First-principles data

| Formula | Symmetry | Case | Method | Remark | Result |
|---|---|---|---|---|---|
| amorphous Si3N4, surface groups: 4.3 NH2/nm² + 4.3 NH/nm² | - | reaction [C5H7O2]* + Hf(NO3)4 → NO3* + [C5H7O2]Hf(NO3)3 at a full inhibitor layer of acetylacetone (enol) (bound by Hacac + NH2* → C5H7O2* + NH3; 3.4 per nm²), less one molecule per cell,, 1.16 nm² surface unit cell, gas-phase pressure of 10 Pa | transition-state theory on optB88-vdW//r²SCAN+rVV10 | not checked against measurements; from a constrained structure, not a true saddle; its edge-sharing tetrahedra may be unusually reactive; one patch of a glass that a learned potential made; the slab has a lower form; with estimated vibrations | log10 of the first-order rate constant for reaction of the adsorbed species, in s⁻¹, at 250 °C -13.8 |
| bare TiN(100) slab | - | butylamine adsorbed, 1.16 nm² supercell | transition-state theory on r²SCAN+rVV10 | not checked against measurements | Arrhenius activation energy of molecular desorption at 250 °C 1.23 eV; log10(A_des / s⁻¹) for molecular desorption at 250 °C 17.9; lg(k_des/s⁻¹), molecular desorption, T = 150 °C 3.2; lg(k_des/s⁻¹), molecular desorption, T = 250 °C 6.0; lg(k_des/s⁻¹), molecular desorption, T = 350 °C 7.9; lg(k_des/s⁻¹), molecular desorption, T = 450 °C 9.3 |
| Ca/Hf co-substituted wurtzite GaN with cation-site fractions of 16.7% Ca and 16.7% Hf | - | (0001) growth plane, +2% biaxial strain, one quasi-random Ga32Ca8Hf8N48 simulation cell, free of domain walls | DFT (r2SCAN) | the same calculation in r2SCAN+rVV10 missed its lab check | piezoelectric charge constant d33,f of a clamped film, perpendicular to the film plane 9.33 pm/V |
| amorphous InGaZnO4 (cooled at 3 K/ps) | - | H atom (neighbours In at 1.81 Å (which has 3 O), In at 1.92 Å (5 O); nearest O at 2.71 and 2.78 Å) at an O vacancy holding two H (charge 0; as two H on metals; the missing O was bonded to 2 In and 1 Zn; nearest metals In at 2.0 Å, In at 2.1 Å, Zn at 2.2 Å, Ga at 2.9 Å and Zn at 3.3 Å) | LAK on r²SCAN geometries | such values missed their lab check, which had only other elements; a learned potential made the glass | ²H C_Q 0.077 MHz; EFG asymmetry parameter η 0.10 |
| aqueous half-reaction [Fe(C2H6O7P2)(H2O)5]⁺ + e⁻ ⇌ [Fe(C2H6O7P2)(H2O)4] + H2O | - | ligand, in any protonation state: 1-hydroxyethane-1,1-diphosphonate | ωB97M-V/SMD//B3LYP-D4 with 12 explicit outer waters | the method's mean absolute error on like measurements is 0.19 V | standard electrode potential vs SHE 0.96 V |
| gaseous nBuOH | - | name: 1-butanol | ωB97M-V without VV10//ωB97X-D3(BJ) | - | electric dipole moment 1.50 D; average static electronic dipole polarizability 8.69 Å^3 |
| polar orthorhombic (Pca21) ZrO2 with Al on 3.12% of the cation sites, Gd on 3.12% of the cation sites and compensating vacancies on 1.56% of the O sites | - | stress-free, one quasi-random Zr30AlGdO63 cell, uniform polarization reversal with oxygen crossing the cation planes, through Pbcm | r²SCAN+rVV10 | this method missed its lab check; real films switch at far lower fields | E_c,int from the path's maximum slope, forward direction 11.9 MV/cm; intrinsic coercive field from the maximum slope of the switching path, backward 11.7 MV/cm |
| the reaction Mo((CH3)3CN)2(C2H5)Cl* + H* → Mo((CH3)3CN)2Cl* + C2H6* on Mo(110) | - | - | r²SCAN+rVV10//rev-vdW-DF2 | this method puts whole depositions too far uphill; a bond is so stretched that an adsorbate may be little more than its pieces | reaction energy at infinite separation of the adsorbed species 0.37 eV |
| reaction TaF5* + SiI3* → TaF4* + SiFI3* on the Si-terminated TaSi2(10-12) surface | - | - | RPBE//rev-vdW-DF2 | further bonds break past the saddle | barrier height from the separately adsorbed reactants 0.89 eV |
| OH-terminated amorphous SiO2 (4.1 OH nm⁻²) | - | reaction O-[C2H6ClSi]* + Ru(EtCp)2 → O-Ru(EtCp)* + [C2H6ClSi]EtCp (Ru(EtCp)2 = bis(ethylcyclopentadienyl)ruthenium) at a full inhibitor layer of dichlorodimethylsilane (bound by SiMe2Cl2 + H* → SiC2H6Cl* + HCl; 2.8 per nm²), less one molecule per cell,, 1.45 nm² supercell | ωB97M-V//r²SCAN+rVV10 | not checked against measurements; one patch of a glass that a learned potential made; the slab has a lower form | net reaction energy with reactants and products at infinite separation 3.26 eV |
| amorphous Ga2O3 | - | Ga atom (bonded to 4 O; 2.61 Å from the defect) at an O vacancy holding one H (charge +1; as H on metal; the missing O was bonded to 3 Ga; nearest metals Ga at 1.8 Å, Ga at 1.8 Å, Ga at 2.6 Å, Ga at 3.1 Å and Ga at 3.4 Å) | HSE06 on r²SCAN geometries | such values missed their lab check; a learned potential made the glass | ⁷¹Ga C_Q -29.1 MHz |
| α-aluminium oxide | - | O–C defect pair (O_i–C_Al), charge 0, spin 1/2, about C1 symmetry, nucleus: O with 1 C at 1.32 Å and 2 Al at 1.93 to 1.98 Å, 3.45 Å from the atom with the most spin | hybrid DFT (HSE06) | this charge is never the stable one | smallest-magnitude principal value of the ¹⁷O hyperfine tensor 0.36 MHz; principal component of A(¹⁷O) with the second-largest magnitude -0.39 MHz; ¹⁷O principal hyperfine coupling constant (largest in magnitude) -18.9 MHz; core spin-polarisation contribution to A_iso(¹⁷O) 4.69 MHz |
| 4H-SiC | P63mc | F on C's site, 4H polytype, charge +2, spin 1/2, on the quasi-cubic site of C, about Cs symmetry, nucleus: Si with 4 C at 1.87 to 1.91 Å, 2.88 Å from the atom with the most spin, mean of 2 alike | PBEsol on HSE06 geometries | this charge is never the stable one | site spin magnetisation (Voronoi-cell integration) 0.016 electrons |
| amorphous 3:1:2 indium-gallium-zinc oxide | - | O atom (bonded to 2 In and 1 Zn; 3.34 Å from the defect) at interstitial H (charge -1; as a hydroxyl; nearest metals Zn at 2.3 Å, Zn at 2.5 Å, In at 2.8 Å, In at 2.8 Å and Zn at 2.9 Å) | DFT (r2SCAN) | such values missed their lab check; a learned potential made the glass; it may ionize in a larger cell; metals trap two of the electrons, and in HSE06 such forms are almost never as stable as charge +1 | oxygen-17 quadrupolar coupling C_Q -2.41 MHz; EFG asymmetry parameter η 0.26 |
| aqueous Si–O scission in a Si(OH)2F-OSi(OH)3 cluster used to model SiO2 (H2O as the attacking species, F⁻ as the assisting anion) | - | 3 additional explicit H₂O, etchant at 1 mol L⁻¹, associative reaction path | ωB97M-V/SMD//B3LYP-D4 | this method missed its lab check; the change with temperature is unreliable | Gibbs free energy barrier at 80 °C (largest rise from the reactants or any preceding minimum) 57.3 kJ/mol; log10 of the Eyring rate constant per bond (s⁻¹) at 80 °C and 1 M etchant 4.4 |
| the gas-phase dissociative ionization e⁻ + Mg(OMe) → Mg + OCH3⁺ (rearranged) + 2 e⁻ | - | - | CCSD(T)//ωB97X-D3(BJ) | not checked against measurements | thermochemical reaction threshold ΔE(0 K) 9.70 eV |
| gas-phase reaction Ti(NHEt)(NMe2)3 → TiH(NMe2)3 + HN=CHMe | - | - | PBE0-D3(BJ) | - | absolute wavenumber of the transition state's imaginary normal mode 84 1/cm; d(C-H) of the breaking bond in the transition state 2.236 Å; d(Ti-N) of the breaking bond in the transition state 2.265 Å; Ti-H distance of the forming bond at the TS 1.768 Å |
| AlBr2I on Al-terminated Al3Ti(110) | - | - | RPBE//rev-vdW-DF2 | the same calculation in rev-vdW-DF2 missed its lab check on binding energies | adsorption free energy in the harmonic approximation at 200 °C and 10 Pa 0.06 eV; adsorption free energy in the harmonic approximation at 300 °C and 10 Pa 0.33 eV; adsorption free energy in the harmonic approximation at 400 °C and 10 Pa 0.59 eV |
| silicon | - | interstitial Zn, total magnetic moment 1 μB for q = +1 and 0 μB for q = 0 | DD-r²SCAN | - | generalized coordinate change ΔQ, charge states +1/0 0.27 amu^½ Å; maximum displacement of any atom between the q = +1 and q = 0 geometries 0.01 Å |
| BH3 adsorbed on Rh(111) precovered with 6.0 Cl per nm² | - | 1.01 nm² cell | optB88-vdW//rev-vdW-DF2 | the same calculation in rev-vdW-DF2 missed its lab check on clean surfaces | surface binding energy of the adsorbate, E_b (negative if bound) -1.87 eV; adsorption energy difference from the bare surface (positive if weaker) 0.57 eV |
| N at the symmetric Σ11 (113)[1-10] tilt GB in face-centered cubic Ir | - | at interstitial sites, 8.16 atoms nm⁻² of solute | PBEsol + spin-orbit coupling + Landauer transport | the same calculation in r2SCAN missed its lab check on pure metals' clean boundaries; may not be converged | Δγ_GB (specific resistance change from the clean GB) 0.217 fΩ m²; resistance-area product 0.545 fΩ m²; mean electron reflection probability 51.4 %; Landauer conductance divided by cross-sectional area 0.9421 ×10¹⁵ S/m² |
| a-La2Si2O7 | - | reaction Si-O + H2O → Si-OH + H-O of one molecule with one Si-O bond, at one 1.59 Å bond of the attacked SiO4 unit, selected for low transition-state energy, the leaving O bound to 1 Si and 2 La at 105° and 141° from the bond | transition-state theory on r²SCAN+rVV10 | not checked against measurements; a learned potential made the glass; other bonds change too; may be several orders of magnitude too high; the search is unsure in glasses with a metal; includes the molecule's move from another atom, where it may react more easily; rough, as the saddle's unstable mode wasn't resolved; the attacked bond doesn't fully break; a higher saddle may lie on the way; no tunnelling or back reaction | lg k at 25 °C (rate constant k in s⁻¹, reactant molecule already beside the bond) 0.0 |
| third intermediate in the aqueous cleavage of the Ge-N bond of Ge(OH)3-NHGe(OH)3 (a cluster model of the oxidised surface of a nitride of Ge) by F⁻ | - | 3 further explicit waters, etchant at 1 mol/L, associative path; at this point: adduct | B3LYP-D4/C-PCM | - | Ge–N_LG distance (LG: leaving group) 2.145 Å; Ge–F distance to the incoming group 1.877 Å; ∠(new bond, bond to LG) 169 deg |
| t-zirconium oxide | - | substitutional Pd impurity at the Zr site | hybrid DFT (HSE06) | - | r_min(Pd–O), charge state q = -2 1.94 Å; off-center displacement of Pd (charge state -2) 1.07 Å; r_min(Pd–O), charge state q = -3 2.08 Å; off-center displacement of Pd (charge state -3) 0.95 Å; r_min(Pd–O), charge state q = -4 2.01 Å; off-center displacement of Pd (charge state -4) 1.14 Å |
| Cu(111) (clean surface) | - | C atom (bonded to 3 H and C) of intact adsorbed BuOH, coverage 1.14 × 10¹⁴ cm⁻² | r²SCAN+rVV10 | - | length of the shortest carbon–hydrogen bond 1.09 Å; length of the longest carbon–hydrogen bond 1.10 Å; length of the C–C bond 1.52 Å; height z (z = 0 at the top heavy atom of the adsorbate-free surface) 3.5 Å |
| a shorted capacitor of wurtzite AlN (0001) between Rh(001) electrodes | - | 8 cation planes thick, fcc Rh strained to fit the film, abrupt single-domain model | PBEsol with a finer k-mesh on r²SCAN+rVV10 geometries | the same calculation in r2SCAN+rVV10 missed its lab check; includes any change in the interface's bonding | electron barrier change ΔΦ_n upon polarization switching (away from the electrode minus toward it) 0.03 eV |
| the reaction Ru(dmbd)(CO)3* + O* → Ru(CO)3* + CH3C(CH2)C(CH2)(CH3)O* on Ru(0001) precovered with 5.0 O per nm² | - | 1.59 nm² cell, dmbd: 2,3-dimethylbutadiene | harmonic transition-state theory on optB88-vdW//rev-vdW-DF2 | the same calculation in rev-vdW-DF2 missed its lab check on clean surfaces' barriers; only an estimate, as no saddle converged; may be too fast, as any rise to the separated fragments isn't counted | log10 of the site-normalized forward rate constant in s⁻¹ at unit coverages, 200 °C -17.9; log10 of the site-normalized forward rate constant in s⁻¹ at unit coverages, 300 °C -12.0; log10 of the site-normalized forward rate constant in s⁻¹ at unit coverages, 400 °C -7.8 |
| Al(CH3CH(CH2)CH3)Br2* → Al(CH3CH(CH2)CH3)Br* + Br* on the Al/Sc-terminated Al3Sc(111) surface | - | - | optB88-vdW//rev-vdW-DF2 | the same calculation in rev-vdW-DF2 missed its lab check | activation energy (E_a) relative to the adsorbed reactant state 0.06 eV; TS energy vs. gas-phase reactant -2.13 eV |
| W(110) (clean surface) | - | Si atom (bonded to 2 N and 2 C) of intact adsorbed SiMe2(NMe2)2, coverage 0.88 × 10¹⁴ cm⁻² | r²SCAN on r²SCAN+rVV10 geometries | at best metastable, as a reacted form is lower | Bader effective charge of silicon in the ground state 2.88 e |
| amorphous In-Ga-Zn oxide (In:Ga:Zn = 1:3:6) | - | O atom (neighbours Ga at 1.86 Å (which has 4 O), Zn at 1.95 Å (4 O), Zn at 2.00 Å (3 O), Zn at 2.24 Å (4 O); 2.69 Å from the defect) at an O vacancy (charge 0; the missing O was bonded to 4 Zn; nearest metals Zn at 1.6 Å, Zn at 1.7 Å, Zn at 1.8 Å, Zn at 1.9 Å and Zn at 2.7 Å), 1 eV broadening, energy scale calibrated to ZnO's measured peak | r²SCAN with half a core hole | not checked against measurements; a learned potential made the glass | O K-edge absorption intensity at the top of peak 1 of 3 (as a cross section) 1.32 Mb; absolute height of the 2nd of 3 peaks in the oxygen K-edge absorption spectrum 1.07 Mb; O K-edge NEXAFS cross section at the 3rd of 3 maxima 0.60 Mb |
| tantalum metal | Im-3m | random distribution of Si on the Ta sublattice, concentration of 6.0 per 100 host sites | DFT-PBEsol | - | typical Si–Si nearest-neighbor distance 3.76 Å; typical nearest-neighbor distance from Si to Ta 2.73 Å; typical Ta–Ta nearest-neighbor distance 2.80 Å |
| fluorinated wurtzite ZnO(10-10), with 11.9 F per nm² | - | reaction Zn(CH3)* + F* + CH4(g) → Zn(CH3)2* + HF(g) at a top Zn atom (originally bonded to 4 F and 1 O), 1.34 nm² cell | RPBE//r²SCAN+rVV10 | not checked against measurements; a state may be metastable; the surface is metastable, as it has a lower form | energy change on ligand uptake 1.89 eV |